Simulation summary

SrY3Co (Pm-3m) was studied in DFT-r2SCAN, where its wavelength of the reflectance dip equals 520 nm and its reflectance at the local minimum of the reflection spectrum equals 47 %. V₂Mo (Fmmm) was studied in DFT-r2SCAN, where its wavelength of the reflectance dip equals 410 nm and its reflectance at the local minimum of the reflection spectrum equals 52 %. Pt₂RhIn (P4/mmm) was studied in DFT-r2SCAN, where its wavelength of the reflectance dip equals 660 nm and its reflectance at the local minimum of the reflection spectrum equals 59 %. Within DFT-r2SCAN, MgAg2Au (F-43m) is found to have a wavelength of the reflectance dip of 460 nm and a reflectance at the local minimum of the reflection spectrum of 62 %. Mg4AuGe (P4/mmm) was studied in DFT-r2SCAN, where its wavelength of the reflectance dip equals 560 nm and its reflectance at the local minimum of the reflection spectrum equals 37 %. Sr₄PtAu (P4/mmm) was studied in DFT-r2SCAN, where its wavelength of the reflectance dip equals 390 nm and its reflectance at the local minimum of the reflection spectrum equals 19 %. Within DFT-r2SCAN, NiAs-type NiTe is found to have a wavelength of the reflectance dip of 410 nm and a reflectance at the local minimum of the reflection spectrum of 32 %. Within DFT-r2SCAN, PrAlGe (I4₁md) is found to have a wavelength of the reflectance dip of 420 nm and a reflectance at the local minimum of the reflection spectrum of 42 %. Sc₄Pd₂AuIn (R-3m) was studied in DFT-r2SCAN, where its wavelength of the reflectance dip equals 440 nm and its reflectance at the local minimum of the reflection spectrum equals 32 %. Within DFT-r2SCAN, CuAuZn₆ (P-1) is found to have a wavelength of the reflectance dip of 570 nm and a reflectance at the local minimum of the reflection spectrum of 64 %. Within DFT-r2SCAN, VNiRuAl (F-43m) is found to have a wavelength of the reflectance dip of 550 nm and a reflectance at the local minimum of the reflection spectrum of 49 %. Within DFT-r2SCAN, Ba2Rh3AuSn4 (P-4m2) is found to have a wavelength of the reflectance dip of 720 nm and a reflectance at the local minimum of the reflection spectrum of 57 %.